Computed values

At the PBEsol level, a Zr dopant on a Ga site in chromium gallium carbide MAX phase (25% Zr) shows a density of states within about 0.4 eV of the Fermi level of 0.906 states/eV per atom.
At the r2SCAN level, a neutral vacancy on the Pt sublattice in PtFr$_{5}$PoO$_{2}$ (P4/mmm) (36-atom cell) (remark: doubtful: the average over energy may be far from the value at the Fermi level itself, and can even change the other way) shows a density of states within about 0.4 eV of the Fermi level of 0.491 states/eV per atom.
According to rev-vdW-DF2, a Pt dopant on a Pd site (13-fold site) in Pd$_{3}$B (Pnma) (1 in 24) has a density of states within about 0.4 eV of the Fermi level of 0.394 states/eV per atom.
According to rMS-RPBEl, a Hg dopant on an Al site (4-fold site) in SnAl$_{5}$Ba$_{5}$ (P$\bar{6}$m2) (1 in 20) has a density of states within about 0.4 eV of the Fermi level of 0.388 states/eV per atom.
According to LDA, MoTi$_{3}$C$_{2}$N$_{2}$ (C2) has a density of states within about 0.4 eV of the Fermi level of 0.379 states/eV per atom.
At the r2SCAN+rVV10 level, FeRhNi2 (P4/mmm) shows a density of states within about 0.4 eV of the Fermi level of 0.613 states/eV per atom, a spin polarisation near the Fermi level of -31.35 % and a largest spin moment on one atom of 3.282 μB.
According to r2SCAN+SOC, a Hg dopant on an Al site (next to 3 Ir, 2 Ni and 3 Rh) in Al$_{3}$NiRhIr (P3m1) (1 in 18) has a density of states within about 0.4 eV of the Fermi level of 0.476 states/eV per atom.
At the HISS level, Ta at a substitutional site (16-fold site) in niobium (P6$_{3}$/mmc) (1 in 36) shows a density of states within about 0.4 eV of the Fermi level of 0.546 states/eV per atom.
At the optB86b-vdW level, CoIrW$_{2}$ (P4/mmm) shows a density of states within about 0.4 eV of the Fermi level of 0.605 states/eV per atom.
According to BEEF-vdW, Cd substituting for Au in AuAg2Sn (I-4m2) (1 in 8) has a density of states within about 0.4 eV of the Fermi level of 0.313 states/eV per atom.
According to r2SCAN+rVV10+SOC, a neutral vacancy on the Ir sublattice in PtIr$_{2}$Zr (P4/mmm) (32-atom cell) has a density of states within about 0.4 eV of the Fermi level of 0.553 states/eV per atom.
At the v2-sregTM level, Mn substituting for Cr in Zr2Cr3Si (P63/mmc) (1 in 18) shows a density of states within about 0.4 eV of the Fermi level of 0.881 states/eV per atom.
At the LDA level, GaNbZr (P4/nmm) shows a density of states within about 0.4 eV of the Fermi level of 0.830 states/eV per atom.
At the PBEsol+SOC level, NiPt2Ag5 (Cmmm) shows a density of states within about 0.4 eV of the Fermi level of 0.838 states/eV per atom, a largest spin moment on one atom of 0.345 μB and a largest orbital moment on one atom, in size of 0.049 μB.
At the r2SCAN level, a Cd dopant on an Ir site in L10 IrV (P4/mmm) (1 in 16) shows a density of states within about 0.4 eV of the Fermi level of 0.883 states/eV per atom.
At the PBEsol level, a neutral vacancy on the Ta sublattice (site 3 of 3) in TiNb$_{2}$Ta$_{3}$C$_{6}$ (P1) (24-atom cell) (remark: doubtful: it relaxed to a cell whose proportions differ from the given one's by over 8%) shows a density of states within about 0.4 eV of the Fermi level of 0.283 states/eV per atom.
At the r2SCAN+SOC level, a neutral vacancy on the Au sublattice in BiAuPd$_{4}$Mg$_{2}$ (R$\bar{3}$m) (32-atom cell) shows a density of states within about 0.4 eV of the Fermi level of 0.380 states/eV per atom.
At the r2SCAN-L level, a Sb dopant on a Mo site in MoNbCN (P$\bar{6}$m2) (1 in 8) shows a density of states within about 0.4 eV of the Fermi level of 0.434 states/eV per atom.
According to HSE06, an In dopant on an Al site (site 1 of 2) in Al$_{2}$Mo$_{3}$W$_{3}$ (Pmm2) (1 in 8) has a density of states within about 0.4 eV of the Fermi level of 0.345 states/eV per atom.
According to HSE06, neutral B at an interstitial site in Ni$_{7}$Co (P$\bar{6}$m2) (24-atom cell) (remark: doubtful: the run may have ended in a false, metastable or unconverged electronic or spin state) has a density of states within about 0.4 eV of the Fermi level of 0.257 states/eV per atom, a spin polarisation near the Fermi level of -10.20 %, a net spin moment of the cell of 21.78 μB and a largest spin moment on one atom of 2.240 μB.
At the r2SCAN level, a neutral vacancy on the Hf sublattice in V$_{4}$ZrHf (F$\bar{4}$3m) (24-atom cell) shows a density of states within about 0.4 eV of the Fermi level of 1.355 states/eV per atom.
At the LDA level, a Fe dopant on an Ag site in CuAl2-type In$_{2}$Ag (1 in 8) shows a density of states within about 0.4 eV of the Fermi level of 0.497 states/eV per atom, a spin polarisation near the Fermi level of -20.70 %, a net spin moment of the cell of 2.301 μB and a largest spin moment on one atom of 2.438 μB.
At the PBEsol level, an As dopant on a Bi site (site 1 of 2) in Bi$_{2}$Ba$_{2}$O$_{7}$ (Imma) (1 in 8) (remark: doubtful: the average over energy may be far from the value at the Fermi level itself, and can even change the other way) shows a density of states within about 0.4 eV of the Fermi level of 0.161 states/eV per atom.
According to r2SCAN+D3(BJ)-ATM, Zr4AuGa (P4/mcc) has a density of states within about 0.4 eV of the Fermi level of 1.097 states/eV per atom.
At the PBEsol level, Au$_{2}$NiFe (P4mm) shows a density of states within about 0.4 eV of the Fermi level of 0.782 states/eV per atom, a spin polarisation near the Fermi level of -57.59 % and a largest spin moment on one atom of 2.796 μB.
According to PBEsol, SnAu$_{6}$Rb$_{2}$Si (R3m) has a density of states within about 0.4 eV of the Fermi level of 0.229 states/eV per atom and a highest zone-centre vibration of the computed cell of 324.4 cm⁻¹.
According to PBEsol, an Al dopant on a Mg site in SnIn$_{9}$Mg$_{2}$ (P4/mmm) (1 in 4) has a density of states within about 0.4 eV of the Fermi level of 0.435 states/eV per atom.
At the PBEsol level, a Si dopant on an Al site (site 1 of 4) in Al$_{7}$Cu$_{2}$Ag$_{5}$ (P$\bar{6}$m2) (14.3% Si) (remark: doubtful: the cells may differ in a second way, such as a distortion that only some of them made, so their differences needn't come from the stated change) shows a density of states within about 0.4 eV of the Fermi level of 0.254 states/eV per atom.
According to r2SCAN+SOC, an O dopant on a N site (next to 1 Hf, 1 Ti and 4 Zr) in TiZr$_{3}$HfN$_{5}$ (I4mm) (10% O) has a density of states within about 0.4 eV of the Fermi level of 0.366 states/eV per atom.
At the PBEsol level, AlIn$_{2}$Sc$_{3}$ (P4/mmm) shows a density of states within about 0.4 eV of the Fermi level of 0.828 states/eV per atom.
At the vdW-DF-cx level, a Rh dopant on an Ir site in Sn$_{2}$Ir (Fm$\bar{3}$m) (1 in 8) shows a density of states within about 0.4 eV of the Fermi level of 0.445 states/eV per atom.
According to HSE06, a neutral Ni vacancy in PtNiSb4 (P2/m) (24-atom cell) has a density of states within about 0.4 eV of the Fermi level of 0.344 states/eV per atom.